monoclinic Sn2InAu9 in P2, biaxially strained by +3.6% in the (001) plane, cell otherwise fixed / PBEsol (remark: doubtful) / ΔE vs. the undeformed cell: 35.42 meV per atom
tetragonal ordered Si0.25Ge0.75 in P-4m2, ε_biax = +3.6% in the (001) plane / SevenNet-l3i5 (machine-learned potential) / ΔE vs. the undeformed cell: 19.76 meV per atom / average in-plane stress (σ_xx + σ_yy)/2 (tensile > 0): 3.701 GPa
trigonal ordered W0.5Mo0.5SeTe in P3m1, ε_biax = +1.5% in the (0001) plane / rVV10 / ΔE vs. the undeformed cell: 5.442 meV per atom / average in-plane stress (σ_xx + σ_yy)/2 (tensile > 0): 2.371 GPa
monoclinic In2GeSiO7 in Cm, sheared by +4.5% between the [100] and [010] axes / PBEsol / ΔE vs. the undeformed cell: 3.929 meV per atom / stress in shear: 2.243 GPa
Hg4Zn2Se3Te3 in Pm, +3% biaxial strain in the (100) plane, other dimensions held / PBEsol / ΔE vs. the undeformed cell: 16.60 meV per atom / average in-plane stress (σ_xx + σ_yy)/2 (tensile > 0): 2.886 GPa
orthorhombic ordered WS1.5Te0.5 in Imm2, ε_biax = +1.2% in the (010) plane / MACE-MPA-0+D3(BJ) (machine-learned potential) / ΔE vs. the undeformed cell: 3.827 meV per atom / average in-plane stress (σ_xx + σ_yy)/2 (tensile > 0): 2.577 GPa
wurtzite SiGe in P63mc, +2.4% uniaxial strain along [11-20], other dimensions held / PBEsol / ΔE vs. the undeformed cell: 6.099 meV per atom / σ (uniaxial, tension positive): 3.736 GPa
In4SbP3 in P-43m, +1.6% biaxial strain in the (001) plane / GFN1-xTB (tight binding) / ΔE vs. the undeformed cell: 2.561 meV per atom / average in-plane stress (σ_xx + σ_yy)/2 (tensile > 0): 0.917 GPa
trigonal ordered Sn0.2Si0.8C in P3m1, under uniaxial strain of -2% in the [1-100] direction / PET-MAD-S 1.6 (machine-learned potential) / ΔE vs. the undeformed cell: 5.286 meV per atom / σ (uniaxial, tension positive): -7.555 GPa
orthorhombic ordered Mg0.2Zn0.8O in Imm2, under uniaxial strain of -1.2% in the [010] direction / r2SCAN / ΔE vs. the undeformed cell: 0.584 meV per atom / σ (uniaxial, tension positive): -1.376 GPa
monoclinic GeSSe in Cc, under uniaxial strain of -2% in the [001] direction / PET-OMAD-S (machine-learned potential) / ΔE vs. the undeformed cell: 1.256 meV per atom / σ (uniaxial, tension positive): -0.769 GPa
trigonal ordered Ga0.5Al0.5P in P3m1, under uniaxial strain of +1.5% in the [11-20] direction / GFN1-xTB (tight binding) / ΔE vs. the undeformed cell: 1.501 meV per atom / σ (uniaxial, tension positive): 1.467 GPa
2H-WSe2 in P63/mmc, ε_biax = +0.5% in the (0001) plane / SevenNet-l3i5+D3(BJ) (machine-learned potential) / ΔE vs. the undeformed cell: 0.691 meV per atom / average in-plane stress (σ_xx + σ_yy)/2 (tensile > 0): 1.088 GPa
monoclinic GeSi2N4 in P21/m, under uniaxial strain of +1% in the [001] direction / SevenNet-0 (machine-learned potential) / ΔE vs. the undeformed cell: 0.942 meV per atom / σ (uniaxial, tension positive): 2.696 GPa
Ag2ZnSnS4 in I-42m, -0.75% biaxial strain in the (110) plane / optB88-vdW / ΔE vs. the undeformed cell: 0.719 meV per atom / average in-plane stress (σ_xx + σ_yy)/2 (tensile > 0): -0.656 GPa
orthorhombic IrTaS4 in Pmn21, ε_biax = +0.8% in the (001) plane / PET-MAD-S 1.6+D3(BJ) (machine-learned potential) / ΔE vs. the undeformed cell: 1.568 meV per atom / average in-plane stress (σ_xx + σ_yy)/2 (tensile > 0): 1.627 GPa